Formula  System  Theory  Remark  Result
β-Si3N4(0001) with surface group densities of 6.0 nm⁻² (OH) and 6.0 nm⁻² (NH)  reaction O-H* + MoO2Br2 → O-MoOBr2(OH)*, slab cell with a surface area of 1.50 nm²  r²SCAN+rVV10  the slab has a lower form  dTS(H–O) of the bond formed in the reaction 1.16 angstrom; dTS(Mo–O) of the bond formed in the reaction 2.13 angstrom; O–H separation at the saddle point for the bond that breaks 1.25 angstrom; lower bound on the imaginary frequency along the reaction coordinate at the transition state 1121 cm^-1
monoclinic ZrO2(-111), hydroxylated (4.5 bridging OH per nm²)  reaction C3H9OSi* + H2O → C3H10OSi + OH* at a full inhibitor layer of (dimethylamino)trimethylsilane (bound by SiMe3(NMe2) + H* → SiC3H9* + C2H7N; 3.0 per nm²), slab cell with a surface area of 1.33 nm²  r²SCAN+rVV10  -  dTS(H–O) of the bond formed in the reaction 1.25 angstrom; dTS(O–Zr) of the bond formed in the reaction 2.27 angstrom; O–H separation at the saddle point for the bond that breaks 1.19 angstrom; O–Zr separation at the saddle point for the bond that breaks 2.85 angstrom; lower bound on the imaginary frequency along the reaction coordinate at the transition state 639 cm^-1; zero-point correction to the TS energy referenced to the separated reactants 0.02 eV
adsorbate-free α-quartz SiO2(0001) slab capped by siloxane linkages  reaction H2S → SH* + H* (dissociative adsorption), lateral cell size 1.44 nm²  r²SCAN+rVV10  the saddle covers only part of the step; the saddle may be that of another motion  TS bond length of the new H-O bond 0.98 angstrom; TS bond length of the new S-Si bond 2.24 angstrom; saddle-point distance R(H···S) of the bond broken in the reaction 2.39 angstrom; saddle-point distance R(O···Si) of the bond broken in the reaction 1.86 angstrom; lower bound on the imaginary barrier frequency ω‡ 238 cm^-1
amorphous WO3 with 4.1 OH/nm² (model of the native oxide on W)  reaction Ru(dmbd)(CO)3 → C9H9O3Ru* + H* (by C-H scission; Ru(dmbd)(CO)3 = tricarbonyl(2,3-dimethylbutadiene)ruthenium), slab cell with a surface area of 1.46 nm²  r²SCAN+rVV10  one patch of a glass that a learned potential made  dTS(H–O) of the bond formed in the reaction 1.27 angstrom; dTS(C–W) of the bond formed in the reaction 2.19 angstrom; C–H separation at the saddle point for the bond that breaks 1.37 angstrom; lower bound on the imaginary frequency along the reaction coordinate at the transition state 1208 cm^-1